hexagonal carborundum (P6_3mc), Si-site Mg impurity at the basal 90° Shockley partial dislocation with C core, 4H polytype, Burgers vector 1/3⟨1-100⟩, line along ⟨11-20⟩, glide plane (0001), core structure: glide set, with the single-period reconstruction, one defect per 12.3 Å of line by r2SCAN → distance from Mg to its nearest atom (in the bulk, charge -2) 2.08 Å, Löwdin charge of Mg (in the bulk, charge -2) 1.58 e
W (Im-3m), Mg on W's site at the 1/2⟨111⟩ 71° mixed dislocation, Burgers vector 1/2⟨111⟩, line along ⟨111⟩, glide plane (110), one defect per 8.2 Å of line by PBEsol → distance from Mg to its nearest atom (in the bulk) 2.77 Å, Löwdin charge of Mg (in the bulk) 1.20 e